Simulation summary

Calculations on Al6WO12 [P1, no. 1] with HSE06 yield a formation energy of -2.9 eV per atom.

Calculations on Ac4GeS3 [I4/mmm] with r2SCAN yield a shear modulus of 39 GPa and a Young's modulus of 97 GPa.

With r2SCAN, we obtain for AgCdBeInTe4 [I-4] a net magnetic moment of 0.0 μB per atom.

Calculations on Tl2ZnSiTe4 [I-42m, no. 121] with r2SCAN yield a bulk modulus of 25 GPa.

Calculations on α-vanadyl sulfate [P4/n, no. 85] with r²SCAN+U yield a density of 3.41 g/cm³ and an energy above competing phases of 16 meV/atom. In the lab, VO(SO4) (P4/n) shows a density of 3.36 g/cm³ (α, powder, X-ray density).

Calculations on Hg2BeTe3 [Cc, no. 9] (temperature: 300) with r²SCAN+rVV10 yield a lattice thermal conductivity along c at 300 K by the Boltzmann equation in r2SCAN of 0.74 W/(m K).

With r²SCAN+rVV10, we obtain for SrCu2SiTe4 [I-42m, no. 121] a formation energy of -0.5 eV per atom.

With r2SCAN, we obtain for Mg2W3O8(10-10) [P63mc, no. 186] a work function of 4.7 eV.

With r²SCAN, of the electrons alone, at long wavelengths, we obtain for NaBiSe2 [R-3m] a birefringence of 0.856 and a refractive index of 3.032.

With r2SCAN, we obtain for Ag2ZnO2 [P41212, no. 92] a density of 7.36 g/cm³, an energy above competing phases of 12 meV/atom and a cohesive energy of 3.31 eV/atom.

Calculations on BiSc5Se4(011) [Immm, no. 71] with r2SCAN yield a surface energy of 0.7 J/m².

Calculations on MgCN2 (magnesium cyanamide) [I-42d, no. 122] with r²SCAN+rVV10 yield a shear modulus of 140 GPa and a Young's modulus of 354 GPa.

Calculations on CaBe2As2 [P-3m1, no. 164] with r2SCAN yield a shear modulus of 55 GPa and a Young's modulus of 132 GPa.

With r2SCAN, we obtain for α-WB [I41/amd] a density of 15.63 g/cm³, an energy above competing phases of -62 meV/atom, a cohesive energy of 7.46 eV/atom and a states at Fermi level of 0.28 per eV per atom. In experiments on WB (I41/amd), the density is 16 g/cm³ (tetragonal, X-ray density) and the cohesive energy is 7.73 eV per atom (tetragonal, atomization energy from thermochemical data at 298 K).

Calculations on Cs6InGaSb4 [P21/m] with r2SCAN yield a net magnetic moment of 0.0 μB per atom.

Calculations on the (100) surface of Ga5P3Se3 [Pmm2] with r²SCAN+rVV10 yield a surface energy of 0.8 J/m².

Calculations on Zn3TeSe2 [Imm2] with r2SCAN yield a shear modulus of 28 GPa and a Young's modulus of 73 GPa.

With phonons at Γ and the response to a field (r²SCAN+rVV10), we obtain for Ge3TeSe2 [Pnma, no. 62] (temperature: 600, bands: hse06, carriers: electrons, doping: 19) a static permittivity, as AMSET was given it of 20.1 and a polar phonon's effective energy of 23 meV.

With Boltzmann equation in PET-MAD, on a structure that the potential relaxed and DFT didn't, we obtain for In3AsS3 [Cm, no. 8] (temperature: 300, grain: 50) a mean lattice thermal conductivity in grains of 50 nm at 300 K by the Boltzmann equation in a learned potential of 2.06 W/(m K).

With r2SCAN, we obtain for NaBa2Nb4O12 [P4/mmm, no. 123] a formation energy of -3.0 eV per atom.

With r²SCAN+rVV10, we obtain for CsK8Br(001) [I4/mmm, no. 139] (alt. termination) a surface energy of 0.1 J/m².

Calculations on Ba2CuO4 [I4/mmm, no. 139] with r2SCAN yield a density of 6.42 g/cm³, an energy above competing phases of 64 meV/atom, a cohesive energy of 4.68 eV/atom and a states at Fermi level of 0.36 per eV per atom.

Calculations on orthorhombic CrVO4 [Cmcm] (temperature: 300) with r2SCAN (remark: without scattering by spins) yield a lattice thermal conductivity in its best direction at 300 K by the Boltzmann equation in r2SCAN of 28.55 W/(m K), a mean lattice thermal conductivity with one isotope of each element at 300 K by the Boltzmann equation in r2SCAN of 27.73 W/(m K), a lattice thermal conductivity along a at 300 K by the Boltzmann equation in r2SCAN of 28.55 W/(m K), a lattice thermal conductivity along b at 300 K by the Boltzmann equation in r2SCAN of 26.08 W/(m K) and a lattice thermal conductivity along c at 300 K by the Boltzmann equation in r2SCAN of 28.15 W/(m K).

With r2SCAN, we obtain for Be2ScTaO6 [R-3, no. 148] (temperature: 300) a lattice thermal conductivity along c at 300 K by the Boltzmann equation in r2SCAN of 11.03 W/(m K) and a ratio of the lattice thermal conductivity to the linear expansion at 300 K in r2SCAN of 3.44 MW/m.

Calculations on Bi2Th2O6Se [I4/mmm, no. 139] with HSE06 yield a formation energy of -2.6 eV per atom.

Calculations on the (011) surface of Nd3MoCr2B12 [C2/m] with r2SCAN yield a surface energy of 2.4 J/m².

Calculations on KTlIn2Se4 [I422, no. 97] (temperature: 600, bands: hse06, carriers: electrons, doping: 19) with perturbation theory (r²SCAN) yield an electronic permittivity, as AMSET was given it of 6.9.

Calculations on TiP2O7 [Pc] with HSE06 yield a theoretical band gap of 5.4 eV.

With r2SCAN, we obtain for Heusler Co2MnSi(111) [Fm-3m, no. 225] a surface energy of 2.8 J/m².

With r²SCAN+U, we obtain for MgFeTi4O10 [Amm2, no. 38] a net magnetic moment of 0.0 μB per atom.

Calculations on Tb2Ir2Ge [C2/c, no. 15] with r2SCAN yield a volume of 20 Å³ per atom.

Calculations on Sr2PaP3 [C2/m, no. 12] (spin-unpolarized) with r²SCAN+rVV10 yield a formation energy of -1.4 eV per atom.